Calculated properties

formula  system  method  remark  result
otherwise H-covered Si(001)-2×1  reaction SiCl4(g) → SiCl3* + Cl* (dissociative adsorption; SiCl3 goes to the Ge atom and Cl to the Si atom) at neighbouring atoms of two dimers in one row (bare Si and bare Ge), 2.36 nm² cell  r²SCAN+rVV10  -  zero-point energy correction to the activation energy from the adsorbed state -0.01 eV; ZPE correction to the apparent activation barrier, measured from the separated reactants 0.00 eV; ΔZPE_ads before reaction 0.01 eV; ΔE$_{ZPE}$ of the product state, referenced to the separated reactants 0.03 eV
Si(110) with every top Si atom bearing a single H  etch step (*Si)(*SiH)SiF2 + H2O(g) → (*Si)SiF2(OH) + *SiH2 (H2O breaking the Si-Si chain bond; once the site has reacted with 1 HF), surface unit cell of 1.25 nm²  r²SCAN+rVV10  -  zero-point correction to the activation barrier from the adsorbed state -0.11 eV; zero-point vibrational energy correction to the TS energy, with separated reactants as the zero of energy -0.05 eV; zero-point energy correction to the pre-reaction adsorption energy 0.06 eV; zero-point contribution to the reaction energy, referenced to the separated reactants and taken to the product 0.03 eV
amorphous SiO$_{2}$ with a surface OH density of 4.1 nm⁻²  etch step (*O)3SiF + HBr(g) → (*O)2SiBrF + *OH (HBr breaking the Si-O back bond), reacting Si: initial d(Si-F) = 1.56 Å, d(Si-O) = 1.61, 1.62, 1.63 Å, 1.63 Å bond broken, 1.45 nm² supercell  r²SCAN+rVV10  one patch of a glass that a learned potential made; one site of one small amorphous model; the surface is metastable, as it has a lower form  ZPE correction to the activation energy from the adsorbed state 0.08 eV; change in zero-point energy from the separated reactants to the transition state 0.11 eV; ZPE correction to E$_{ads}$ (before reaction) 0.03 eV; vibrational zero-point correction to the product energy with respect to the infinitely separated reactants 0.12 eV
amorphous Si3N4 with 4.3 NH2 and 4.3 NH per nm²  etch step (*N)SiF3 + H2O(g) → *NH + SiF3(OH)(g) (H2O breaking the last Si-N back bond; once the site has reacted with 2 HF; the site also has a dative bond to *NH2), at the Si that starts bonded to F at 1.61, F at 1.61, F at 1.63, N at 1.73 and N at 2.15 Å, whose 1.73 Å bond breaks, 1.16 nm² cell  r²SCAN+rVV10  one patch of a glass that a learned potential made; one site of one small amorphous model; the surface is metastable, as it has a lower form  ZPE correction to the activation energy from the adsorbed state -0.06 eV; change in zero-point energy from the separated reactants to the transition state 0.02 eV; ZPE correction to E$_{ads}$ (before reaction) 0.08 eV
otherwise H-passivated 4H-SiC (000$\bar{1}$) surface  reaction H(g) + F* → HF(g) (abstraction by a radical) at a surface C atom, with H bonded to a neighboring C, cell area 0.98 nm²  r²SCAN+rVV10  -  zero-point energy correction to the activation barrier from the adsorbed state -0.02 eV; ZPE(TS) − ZPE(separated reactants) 0.01 eV; ZPE correction to E$_{ads}$ (before reaction) 0.03 eV; ΔZPE (separated reactants → separated products) 0.18 eV
(111) face of germanium capped with hydrogen atoms  reaction H* + H* → H2(g) (recombinative desorption) at two neighbouring top atoms (Ge-H and Ge-H), surface cell area 1.25 nm²  r²SCAN+rVV10  -  zero-point correction to the activation barrier -0.07 eV; zero-point vibrational energy (ZPVE) correction to the reaction energy for forming the separated products -0.14 eV